Computed values

crystal	space group	system	theory	remark	activation energy for oxygen migration in all three dimensions by the vacancy mechanism, calculated with HSE06 [eV]
ordered SrHf0.25Ti0.75O3	No. 88	ion: O, by: vacancy, directions: 3	HSE06 (on a learned potential's structures, which DFT didn't relax again where its forces were small, with any size correction from that potential's own relaxations, and in HSE06's lattice)	here with no correction for the supercell's size	0.38